Compound  Space group  Case  experiment  Method  Remark  Result
rhombohedral Sn2WSiO8  R3m  2 GPa  -  PBEsol  -  harmonic average of the effective mass of holes over crystal directions 2.891 m₀
orthorhombic ordered PbZr0.5Ti0.5O3  Pmm2  under biaxial strain of -2.25% in the (001) plane, other dimensions fixed  -  rev-vdW-DF2  doubtful  harmonic average of the effective mass of holes over crystal directions 0.474 m₀
orthorhombic LiInBr4 (lithium indium bromide)  Cmmm  -  -  LDA (VWN)  -  harmonic average of the effective mass of holes over crystal directions 1.127 m₀
monoclinic ordered BeZn0.5Cd0.5O2  Pm  under uniaxial strain of -1.5% in the [100] direction  -  PBE  doubtful  harmonic average of the effective mass of holes over crystal directions 0.998 m₀
Ga5P2As2Sb  Cm  +2% biaxial strain in the (001) plane, other dimensions held  -  PBEsol  doubtful: the gap is so narrow that the bands may be inverted  harmonic average of the effective mass of holes over crystal directions 0.065 m₀
orthorhombic MgZr2O5 (magnesium zirconium oxide)  Cmcm  5 GPa  -  PBEsol  doubtful  harmonic average of the effective mass of holes over crystal directions 1.148 m₀
tetragonal CdMnTe2 (cadmium manganese telluride)  P-4m2  -  -  PBE  doubtful  harmonic average of the effective mass of holes over crystal directions 0.895 m₀
tetragonal PbSi9 (lead silicide)  I-4  [110]–[001] shear strain: +1.8%  -  WC  -  harmonic average of the effective mass of holes over crystal directions 0.217 m₀
SnSi2Ge3  I-4m2  -  -  SCAN  -  harmonic average of the effective mass of holes over crystal directions 0.070 m₀
BaSrF2Cl2  Imma  +1% uniaxial strain along [010]  -  r2SCAN+D4  -  harmonic average of the effective mass of holes over crystal directions 1.605 m₀
tetragonal MgY2GeO6  P4/mmm  -  -  PBEsol  -  harmonic average of the effective mass of holes over crystal directions 0.862 m₀
trigonal Ge2In2O5  P-3m1  -  -  LDA  doubtful: the gap is so narrow that the bands may be inverted  harmonic average of the effective mass of holes over crystal directions 1.115 m₀
Si2N2O  Cmc21  +1% uniaxial strain along [001]  -  PBEsol  -  harmonic average of the effective mass of holes over crystal directions 2.298 m₀; energy relative to the unstrained structure 1.033 meV atom⁻¹; axial stress under uniaxial loading (tensile positive) 2.984 GPa
monoclinic ordered Hf0.25Ti0.75O2  Cm  -  -  GFN1-xTB (tight binding)  doubtful  harmonic average of the effective mass of holes over crystal directions 3.286 m₀
tetragonal ordered W0.75Mo0.25O3  I4mm  4 GPa  -  r2SCAN  doubtful  harmonic average of the effective mass of holes over crystal directions 1.598 m₀
tetragonal LiLaW2Se8 (lithium lanthanum tungsten selenide)  I-4  -  -  RPBE  -  harmonic average of the effective mass of holes over crystal directions 1.024 m₀
rhombohedral cadmium metastannate  R32  -  -  PBEsol  doubtful  harmonic average of the effective mass of holes over crystal directions 1.603 m₀
rhombohedral NaCuBr2 (sodium copper bromide)  R-3m  -  -  r2SCAN  doubtful  harmonic average of the effective mass of holes over crystal directions 1.796 m₀
MgZnSe2  Pmn21  -  -  WC  -  harmonic average of the effective mass of holes over crystal directions 0.372 m₀; G_VRH 18.05 GPa; Hill Young's modulus E_H 48.83 GPa
monoclinic Cs2SnPbCl3Br3  Pm  -  -  PBE  -  harmonic average of the effective mass of holes over crystal directions 0.207 m₀
cubic cadmium phosphide  Ia-3  -  Cd3P2 (P42/nmc): hole mass = 0.5 m_e  r2SCAN  -  harmonic average of the effective mass of holes over crystal directions 0.119 m₀
tetragonal ordered Hf0.5Zr0.5Si0.5Ge0.5O4  I-4m2  under biaxial strain of +3.6% in the (001) plane, other dimensions fixed  -  r2SCAN  -  harmonic average of the effective mass of holes over crystal directions 2.563 m₀
trigonal GaYN2 (gallium yttrium nitride)  P3m1  -  -  PBE  doubtful  harmonic average of the effective mass of holes over crystal directions 1.701 m₀
tetragonal B4SbAs2P  P-42m  -  -  LDA  -  harmonic average of the effective mass of holes over crystal directions 0.254 m₀